Simulation summary

When Cd1 Cu2 Ge1 S2 Se2 (Fmm2, No. 42) ((001)-plane biaxial strain: -1.2%) is calculated with CAM-B3LYP, the lowest optical phonon at the zone centre (negative if imaginary) is 61.90 cm⁻¹.
We ran GGA-PBEsol on C3 Ta2 Ti2 (R3m, No. 160) and found that its lowest optical phonon at the zone centre (negative if imaginary) is 86.74 cm⁻¹.
We ran r²SCAN on F3 Sn1 (Fm-3m, No. 225) and found that its lowest optical phonon at the zone centre (negative if imaginary) is -27.98 cm⁻¹, its mean electronic relative permittivity is 2.417, its long-wavelength refractive index (mean over directions) is 1.555 and its birefringence (extraordinary less ordinary index) is 0.000.
When As1 Fe2 La1 Sb1 (Cmcm, No. 63) is calculated with GGA-PBEsol, the lowest optical phonon at the zone centre (negative if imaginary) is -58.20 cm⁻¹.
We ran HSE06 on Pd4 W1 (I4/m, No. 87) and found that its lowest optical phonon at the zone centre (negative if imaginary) is 113.4 cm⁻¹.
We ran MACE-MPA-0 (machine-learned potential) on ordered HgSe0.6Te0.4 (R3m, No. 160) and found that its lowest optical phonon at the zone centre (negative if imaginary) is 18.39 cm⁻¹.
When Ag1 Ba1 Cd2 Ge1 (I4mm, No. 107) is calculated with GGA-PBEsol, the lowest optical phonon at the zone centre (negative if imaginary) is 65.14 cm⁻¹, the resistivity from phonons at 300 K (in the basal plane) is 21.04 μΩ cm, the resistivity from phonons at 300 K (along c) is 13.63 μΩ cm, the electron-phonon coupling constant λ is 0.322 and the electrons' mean free path at 300 K is 10.46 nm.
When As1 Ga2 In5 Sb6 (R3m, No. 160) is calculated with PET-OMAD-S (machine-learned potential), the lowest optical phonon at the zone centre (negative if imaginary) is 21.78 cm⁻¹.
When Hg7 S4 Se3 (R3m, No. 160) is calculated with PET-OMat-S (machine-learned potential), the lowest optical phonon at the zone centre (negative if imaginary) is 15.07 cm⁻¹.
We ran optB88-vdW on K1 Nb1 O3 (P4mm, No. 99) (-4.5% [001] uniaxial strain, lateral dimensions fixed) and found that its lowest optical phonon at the zone centre (negative if imaginary) is -195.9 cm⁻¹.
When Ge1 Hf1 Pd1 (F-43m, No. 216) is calculated with PET-OMat-S (machine-learned potential), the lowest optical phonon at the zone centre (negative if imaginary) is 159.3 cm⁻¹, the mean lattice thermal conductivity at 300 K is 14.27 W/(m K) and the mean lattice thermal conductivity at 300 K with a single isotope of each element is 14.66 W/(m K).
We ran r²SCAN on Si2N2O (Cmc21) (-0.8% biaxial strain in the (100) plane) and found that its lowest optical phonon at the zone centre (negative if imaginary) is 196.2 cm⁻¹, its mean lattice thermal conductivity at 300 K is 96.38 W/(m K) and its mean lattice thermal conductivity at 300 K with a single isotope of each element is 98.03 W/(m K).
When As1 Ga2 In2 Sb3 (P3m1, No. 156) is calculated with GGA-PBEsol, the lowest optical phonon at the zone centre (negative if imaginary) is 26.91 cm⁻¹.
When CsKAuP (P21/m) (at 2 GPa) is calculated with r²SCAN, the lowest optical phonon at the zone centre (negative if imaginary) is 41.61 cm⁻¹.
When Al4 Rh3 Ru1 (P4/mmm, No. 123) is calculated with r²SCAN, the lowest optical phonon at the zone centre (negative if imaginary) is 98.60 cm⁻¹.
When Ba4 Hf3 O10 (I4/mmm, No. 139) (+1.5% shear deformation between [100] and [001]) is calculated with HSE06, the lowest optical phonon at the zone centre (negative if imaginary) is 52.26 cm⁻¹.
When Au2 In2 Mg1 Na1 (P-3m1, No. 164) is calculated with GGA-PBEsol, the lowest optical phonon at the zone centre (negative if imaginary) is 41.12 cm⁻¹.
We ran r²SCAN on Cu1 Pb1 Sr1 (I41md, No. 109) (lattice fixed to that of SrCuGe) and found that its lowest optical phonon at the zone centre (negative if imaginary) is 53.54 cm⁻¹.
When Al4 Cd1 P4 Te1 (R3m, No. 160) (+2% [11-20] uniaxial strain, lateral dimensions fixed) is calculated with r²SCAN, the lowest optical phonon at the zone centre (negative if imaginary) is 34.37 cm⁻¹.
When Ga1 Hf1 Mo1 (Imma, No. 74) is calculated with PET-MAD-S 1.6 (machine-learned potential), the lowest optical phonon at the zone centre (negative if imaginary) is 95.96 cm⁻¹.
We ran GGA-PBEsol on Ag1 Cd1 Pt1 Zn1 (P4mm, No. 99) and found that its lowest optical phonon at the zone centre (negative if imaginary) is 61.51 cm⁻¹, its resistivity from phonons at 300 K (in the basal plane) is 7.268 μΩ cm, its resistivity from phonons at 300 K (along c) is 6.868 μΩ cm, its electron-phonon coupling constant λ is 0.289 and its electrons' mean free path at 300 K is 16.18 nm.
When Al2 Ga3 P4 Sb1 (R3m, No. 160) is calculated with SevenNet-l3i5 (machine-learned potential), the lowest optical phonon at the zone centre (negative if imaginary) is 46.03 cm⁻¹.
When ordered Cs0.5Rb1.5Te (P-4m2, No. 115) is calculated with r²SCAN, the lowest optical phonon at the zone centre (negative if imaginary) is 42.39 cm⁻¹.
We ran r2SCAN+D3(BJ) on ordered Mg0.8Zn0.2O (I4/m, No. 87) and found that its lowest optical phonon at the zone centre (negative if imaginary) is 204.3 cm⁻¹, its mean electronic relative permittivity is 3.289, its long-wavelength refractive index (mean over directions) is 1.813 and its birefringence (extraordinary less ordinary index) is 0.016.
We ran r²SCAN on Rb2LuGaBr6 (R-3) and found that its lowest optical phonon at the zone centre (negative if imaginary) is 11.39 cm⁻¹, its mean electronic relative permittivity is 3.326, its long-wavelength refractive index (mean over directions) is 1.824 and its birefringence (extraordinary less ordinary index) is -0.034.
When chalcopyrite ZnGeAs2 (I-42d) (at 2 GPa) is calculated with PET-MAD-S 1.6+D3(BJ) (machine-learned potential), the lowest optical phonon at the zone centre (negative if imaginary) is 74.12 cm⁻¹.
When NiAs-type SnCu (+3% shear deformation between [0001] and [11-20]) is calculated with HSE06, the lowest optical phonon at the zone centre (negative if imaginary) is 93.67 cm⁻¹.
We ran r²SCAN on Au2 Cu1 Mg3 (Cmmm, No. 65) and found that its lowest optical phonon at the zone centre (negative if imaginary) is 38.45 cm⁻¹.
When Cs2 O5 P2 S1 (Imm2, No. 44) is calculated with r²SCAN, the lowest optical phonon at the zone centre (negative if imaginary) is -37.12 cm⁻¹, the mean electronic relative permittivity is 2.316 and the long-wavelength refractive index (mean over directions) is 1.522.
When Ag1 Cs1 Mg1 S2 (Cmme, No. 67) ((010)-plane biaxial strain: +3%) is calculated with HISS+SOC, the lowest optical phonon at the zone centre (negative if imaginary) is 18.48 cm⁻¹.
When chalcopyrite CdSiAs2 (I-42d, No. 122) is calculated with r²SCAN, the lowest optical phonon at the zone centre (negative if imaginary) is 51.04 cm⁻¹, the mean lattice thermal conductivity at 300 K is 7.973 W/(m K), the lattice thermal conductivity across the c axis at 300 K is 8.238 W/(m K), the lattice thermal conductivity along the c axis at 300 K is 7.443 W/(m K) and the mean lattice thermal conductivity at 300 K with a single isotope of each element is 8.105 W/(m K).
When Hg1 Pt1 W1 (P4/nmm, No. 129) is calculated with MACE-MPA-0 (machine-learned potential), the lowest optical phonon at the zone centre (negative if imaginary) is 13.18 cm⁻¹.